{"formula": "α-quartz GeO2", "sg": "P3121", "case": "F on O's site next to Y on Ge's site, charge -2, atom: Y with 4 O at 2.11 to 3.01 Å and 1 F at 2.23 Å, part of the defect", "xc": "PBEsol ΔSCF on r2SCAN geometries", "remark": "such values missed their lab check, which had only other elements", "ΔE_B(Y 3d) relative to Y_Ge (q = -1) [eV]": -0.31}
{"formula": "Mo", "sg": "Im-3m", "case": "ordered alloy with Mg on 1 of 16 Mo sites, neutral Mo15Mg cell of symmetry Pm-3m, in tension along [100], other stresses relaxed", "xc": "r2SCAN meta-GGA", "bond length d of the most stretched Mo–Mo pair at a tensile strain of 0% [angstrom]": 3.195, "bond length d of the most stretched Mo–Mo pair at a tensile strain of 1% [angstrom]": 3.231, "bond length d of the most stretched Mo–Mo pair at a tensile strain of 2.5% [angstrom]": 3.285, "bond length d of the most stretched Mo–Mo pair at a tensile strain of 5% [angstrom]": 3.377, "bond length d of the most stretched Mo–Mo pair at a tensile strain of 7.5% [angstrom]": 3.468, "bond length d of the most stretched Mo–Mo pair at a tensile strain of 10% [angstrom]": 3.558}
{"formula": "reaction AlF2I* → AlFI* + F* on Al-terminated D023-ZrAl3(110)", "xc": "rev-vdW-DF2", "remark": "this method puts whole depositions too far uphill", "reaction energy with each species adsorbed separately [eV]": 0.25}
{"formula": "RhSi", "sg": "Pnma", "case": "Si-site Cd", "xc": "r2SCAN meta-GGA", "remark": "not checked against measurements", "Cd impurity formation energy, referenced to bulk Cd and bulk Si [eV]": 2.69}
{"formula": "reaction Ru(acac)2(CO)2* → Ru(acac)(CO)2* + acac* on Al-terminated RuAl(100) precovered with 11.2 H per nm²", "case": "1.61 nm² cell, acac: acetylacetonate", "xc": "r2SCAN+rVV10//rev-vdW-DF2", "remark": "the same calculation in rev-vdW-DF2 missed its lab check on clean surfaces' barriers; any barrier to entering the layer is left out; the saddle is mainly another motion than the bond's breaking", "TS energy vs. gas-phase reactant [eV]": -4.78}
{"formula": "amorphous indium gallium oxide with an atomic In:Ga ratio of 1:5", "case": "O atom (bonded to 1 In and 2 Ga; 4.00 Å from the defect) at an O vacancy (charge +2; the missing O was bonded to 4 Ga; nearest metals Ga at 2.2 Å, Ga at 2.3 Å, Ga at 3.1 Å, Ga at 3.1 Å and Ga at 3.1 Å)", "xc": "LAK on r2SCAN geometries", "remark": "such values missed their lab check; a learned potential made the glass; includes a lasting rearrangement of the glass", "¹⁷O C_Q [MHz]": 6.12}
{"formula": "Br/Al(100) with 9.4 Br atoms nm⁻² adsorbed on the originally clean surface", "case": "reaction 1/2 Br2(g) → Br(surface), 1.27 nm² surface cell", "xc": "rev-vdW-DF2//r2SCAN+rVV10", "remark": "r2SCAN+rVV10 missed its lab check; a rebuilt layer, which a real surface needn't reach", "coverage-averaged reaction energy, 0 → this coverage [eV]": -1.83, "mean energy change of the reaction on going from 6.3 nm⁻² to this coverage [eV]": -1.67}
{"formula": "hydrogenated amorphous carbon (a-C:H) with 36% H (modelled as C96H54)", "case": "reaction C=C + HBr → C(Br)-CH of one molecule with one C=C bond, lowest found in a search over such bonds", "xc": "r2SCAN on r2SCAN+rVV10 geometries", "remark": "the same calculation in r2SCAN+rVV10 missed its lab check on reaction energies; the glass is a bond-switching model", "Δ_rE relative to the infinitely separated molecule and glass, negative if exoergic [eV]": -1.44}
{"formula": "bare W(110)", "case": "ordered monolayer of the carboxylic acid C12H25NO2 (R-COOH → RCOO* + ½ H2, R = 11-aminoundecyl), 3.54 molecules per nm², 1 per cell", "xc": "BEEF-vdW on rev-vdW-DF2 geometries", "remark": "not checked against measurements", "surface work function prior to functionalisation [eV]": 5.06}
{"formula": "Hf2Si", "sg": "I4/mcm", "case": "random vacancies on the Hf sublattice, concentration 9% on the hafnium sublattice, 6.2 per 100 sites overall", "xc": "DFT (PBEsol)", "remark": "not fully relaxed", "shortest Si–Si distance [angstrom]": 2.48, "closest Si···Hf contact [angstrom]": 2.64, "shortest Hf–Hf distance [angstrom]": 2.85}
{"formula": "monoclinic HfO2", "sg": "P21/c", "case": "In on Hf's site next to Ta on Hf's site, charge +1, spin 1/2, about C1 symmetry", "xc": "HSE06 hybrid DFT", "total hafnium spin population [electrons]": -0.03, "total indium spin population [electrons]": 0.00, "total oxygen spin population [electrons]": 1.03, "total tantalum spin population [electrons]": 0.00}
{"formula": "ZrO2(-111) (monoclinic), bare then modified, O ⟶ 2 F at 6.8 nm⁻²", "case": "recoil ejection of ZrF from the surface, collective outward surface-normal recoil of 14.21 eV on ZrF with its co-shared ligands, 4 Zr-O, 3 Zr-F and 1 F-Zr substrate bonds, Zr 2.95 Å below the highest atom, 1.33 nm² cell, 0 K, one trajectory", "xc": "r2SCAN molecular dynamics", "remark": "may be off, as the trajectory didn't conserve energy well", "change in potential energy ΔU at t = 10.39 fs [eV]": 1.66, "change in potential energy ΔU at t = 22.52 fs [eV]": 3.65, "change in potential energy ΔU at t = 36.25 fs [eV]": 5.06, "change in potential energy ΔU at t = 50.49 fs [eV]": 6.42, "change in potential energy ΔU at t = 67.66 fs [eV]": 7.45, "change in potential energy ΔU at t = 86.18 fs [eV]": 7.45}
{"formula": "W2C", "sg": "P-31m", "case": "vacancy-mediated migration of La, substitutional on the W site, paired with V_W", "xc": "optB86b-vdW on r2SCAN geometries", "remark": "the same calculation in r2SCAN missed its lab check", "E_a for diffusion at constant c_v [eV]": 1.98}
{"formula": "amorphous 1:2:1 indium-gallium-zinc oxide", "case": "H atom (neighbours Ga at 1.59 Å (which has 3 O), In at 1.95 Å (5 O); nearest O at 2.66 and 2.66 Å) at an O vacancy holding one H (charge -1; as H on metal; the missing O was bonded to 1 In and 2 Ga; nearest metals Ga at 1.9 Å, In at 2.0 Å, Ga at 2.5 Å, Zn at 2.7 Å and In at 3.1 Å)", "xc": "HSE06 on r2SCAN geometries", "remark": "such values missed their lab check, which had only other elements; a learned potential made the glass; metals trap two of the electrons, and in HSE06 such forms are almost never as stable as charge +1; includes a lasting rearrangement of the glass", "²H quadrupole coupling constant C_Q [MHz]": 0.089, "EFG asymmetry parameter η": 0.18}
{"formula": "intermediate of the proton-transfer (protolysis) reaction Ta(OH)2I3 + H2O → Ta(OH)3I2 + HI in the gas phase", "case": "2S + 1 = 1, sole reacting bonds: old H-O, new Ta-O", "xc": "PBE0-D3(BJ)//ωB97X-D3(BJ)", "remark": "not checked against measurements", "enthalpy relative to the separated reactants at 298 K [kJ/mol]": -25.8}
{"formula": "GaEt3 adsorbed on Ge(100)-(2×1), with one Cl on each dimer atom", "case": "adsorbed without dissociation, 0.78/nm²", "xc": "HSE06-D3//r2SCAN+rVV10", "remark": "not checked against measurements; at best metastable, as a reacted form is lower in r2SCAN+rVV10", "E_ads (negative for stable adsorption) [eV]": -0.58}
{"formula": "α-Ga2O3 (R-3c) with In/(In+Ga) = 6.25% (2.6×10²¹ cm⁻³)", "case": "neutral dopants arranged periodically, fixed undoped r2SCAN cell, without spin-orbit interaction", "xc": "HSE06 on r2SCAN geometries", "remark": "not checked against measurements", "number of itinerant carriers in the host bands per dopant": 0.00, "computed forbidden energy gap of the dopant-free host [eV]": 4.616, "computed HOMO–LUMO gap of the doped supercell over the sampled k-points [eV]": 4.612}
{"formula": "RhAl", "sg": "Pm-3m", "case": "Pt migration by the vacancy mechanism, on Al's site, paired with a vacancy of Al, rich limits set by the pure elements or spontaneous vacancies, ignoring other compounds", "xc": "RPBE on r2SCAN geometries", "remark": "the same calculation in r2SCAN missed its lab check; an upper bound; diffusion in real samples may be far faster", "activation energy for diffusion including vacancy formation in the rhodium-rich limit [eV]": 2.42, "activation energy for diffusion including vacancy formation in the aluminum-rich limit [eV]": 4.01}
{"formula": "CH3OH* → CH3O* + H*, Ru(10-15), 2.4 Me-amd nm⁻² precoverage", "case": "1.69 nm² cell, Me-amd: N,N'-dimethylacetamidinate", "xc": "r2SCAN+rVV10//rev-vdW-DF2", "remark": "the same calculation in rev-vdW-DF2 missed its lab check on clean surfaces' barriers; any barrier to entering the layer is left out", "TS energy vs. gas-phase reactant [eV]": -0.18}
{"formula": "gas-phase dissociation Cu(MeCp)2⁺ → Cu(MeCp)⁺ + MeCp", "xc": "ωB97M-V//ωB97X-D3(BJ)", "remark": "not checked against measurements; a ground state's spin is unsure", "ΔE_diss(0 K) [eV]": 2.60}
{"formula": "InGaZnO4", "case": "recoiling O atom, layered, Ga/Zn-ordered structure, axes b < a < c, bonded to 2 Ga and 2 Zn, 182-atom cell at 0 K, kicked along [0.54 1 0.46], 52° from pointing at a bonded neighbour, on a line that passes 1.1 Å from the In atom 4.6 Å ahead", "xc": "r2SCAN molecular dynamics", "remark": "may be off, as a trajectory didn't conserve energy well", "highest kinetic energy reached by any atom except the primary knock-on atom after a recoil of 14.3 eV [eV]": 0.8}
{"formula": "Ruddlesden-Popper Ca4Ti3O10", "case": "(001) film at +2% biaxial strain, space group Pc, the ideal Ruddlesden-Popper cell's axes a ≤ b, single domain at 0 K and fixed strain", "xc": "DFT (PBEsol)", "remark": "the same calculation in r2SCAN+rVV10 missed its lab check; the Ruddlesden-Popper cell can't hold tilts that may lower it; the cell is polar, so this may be a frozen ferroelectric's response; r2SCAN+rVV10 missed a lab check of how strain shifts anatase's soft mode", "out-of-plane polarization change ΔP_⊥ under a field of 1 MV/cm applied in the softer sense [μC cm⁻²]": 2.67, "out-of-plane W_st at 1 MV/cm (softer field polarity) [J/cm³]": 1.34}
{"formula": "gaseous GeMe3(OAc)", "case": "name: (acetato)trimethylgermane", "xc": "binary-encounter-Bethe (BEB) theory on Hartree-Fock orbitals with an ωB97M-V threshold", "remark": "this method missed its lab check", "peak electron-impact TICS [Å²]": 18.6}
{"formula": "reaction SiF2CH3* → CH3* + SiF2* on Si/Ti-terminated C54-TiSi2(131) (axes a < b < c)", "xc": "RPBE//rev-vdW-DF2", "E_a from the adsorbed reactant [eV]": 0.76}